First-principles data

| crystal | space group | method | calculated band gap E_g [eV] |
|---|---|---|---|
| Ba2GeAs2 | P21/c | HSE | 0.92 |
| elpasolite K2NaScF6 | - | DD-r2SCANH | 13.00 |
| CsTl | I4/mmm | GGA-PBE | 0.00 |
| CaCdB2O5 | P21/c | r2SCANh | 4.74 |
| Na2GeO3 | Cmc21 | r2SCANh | 4.71 |
| NiGeO3 | R3c | r2SCAN+U | 2.23 |
| PbMnF6 | R-3 | HSE | 4.28 |
| UON | Pnma | HSE | 1.72 |